DFT results

Q: What does hybrid DFT (HSE06) give for an O vacancy near the interface between monoclinic HfO₂(001) and amorphous SiO₂, HfO₂ on top (2.2 Å into the amorphous SiO2 from interface 1, total charge 0, reaction: among the atoms of Si-Si + NH3, a step that breaks Si-Si and N-H and forms Hf-O, Hf-N, Hf-O, Si-O and Si-H) (remark: one path at one site in one model; not checked against measurements)?
A: The initial-state energy relative to the isolated neutral site and gas-phase NH₃ is -0.22 eV and the energy of the final state with respect to the neutral site plus free NH₃ is -2.48 eV.

Q: What does RPBE give for a regular silicon–oxygen bond near the interface of SiO₂ on the polar faces of GaN (1.3 Å into the amorphous SiO2 from interface 1, the Ga face, (0001), of GaN against SiO2, total charge 0, reaction: Si-O + NH3 → Si-NH2 + H-O) (remark: one path at one site in one model; not checked against measurements)?
A: The initial-state energy relative to the isolated neutral site and gas-phase NH₃ is -0.73 eV, the ΔETS vs. neutral site + NH₃(g) is 2.43 eV and the energy of the final state with respect to the neutral site plus free NH₃ is -0.41 eV.

Task: estimate the hybrid DFT (HSE06) result for regular Hf–O bond, near-interface, HfO₂ on Si(001) (1.7 Å into the amorphous HfO2 from interface 1, the upper (001) face of Si against HfO2, total charge 0, reaction: Hf-O + NH3 → Hf-NH2 + H-O) (remark: one path at one site in one model; the bonds that change differ from those named; not checked against measurements).
Answer: initial-state energy relative to the isolated neutral site and gas-phase NH₃ 1.16 eV, ΔETS vs. neutral site + NH₃(g) 2.67 eV and energy of the final state with respect to the neutral site plus free NH₃ 2.24 eV